compound; symmetry; case; theory; remark; result
Cu2HgZn3Al2Te8; C2; interstitial H; the study of a defect (r²SCAN, against HSE06's band edges); -; defect's formation energy in mid-gap, under the growth that favours it 1.87 eV
Ga3Ir4Ta; I4/mmm, #139; -; GGA-PBEsol; -; "density 16.77 g/cm³; energy above competing phases 75 meV/atom; states at Fermi level 0.12 per eV per atom"
WLiNaO4; P4122, #91; -; r²SCAN; -; "hole self-trapping energy 0.80 eV; depth of the self-trapped hole's level 2.25 eV"
VTcSi4; P6422; (0001) surface; r²SCAN; may be polar; surface energy 2.01 J/m2
B2 FeRh; Pm-3m; double counting: fixed, kelvin: 600; r²SCAN+DMFT at 600 K with a fixed double counting; -; magnetic ions' share of the states at the poorer edge of the gap by DMFT, taken as 0 if there is no gap or a wide band sets it 0.00 %
Tl2MoO4; Fd-3m; -; r²SCAN; -; formation energy -1.64 eV/atom
Bi3SbS6; P21/m, #11; -; r²SCAN+D4; -; volume 26.0 Å³/atom
BaTb2S4; Pnma; -; HSE; 4f levels left out; "calculated least direct gap 2.62 eV; calculated band gap with spin-orbit coupling 2.60 eV"
Y2Cu2O2(OH)SeS; R3m; -; r²SCAN+D4; -; "shear modulus 35 GPa; Young's modulus 92 GPa"
Co20Mn18ThLu; I4/m, #87; -; r²SCAN; -; formation energy -0.10 eV/atom
CuIn2Al2F15; P-1; -; HSE; -; calculated band gap 3.74 eV
Ti6SiN4; Cmcm, #63; (130) face; BEEF-vdW, on RPBE's structures; -; adsorption energy of H by BEEF-vdW -0.99 eV
Ti28CsB32O8N8; P-6m2, #187; -; r²SCAN+rVV10; -; magnetic moment 0.00 μB/atom
CoFe3; P4/mmm, #123; (221) face; r²SCAN; -; work function 4.23 eV
Sr3As2O6; R-3m, #166; (10-11) face; r²SCAN; -; ionization potential 5.39 eV
MnLuSm2O6; P21/c, #14; -; r²SCAN+U; 4f moments left out; "largest atomic moment 3.36 μB; magnetisation 0.00 T; lead of parallel spins over the best other order -1 meV per magnetic atom"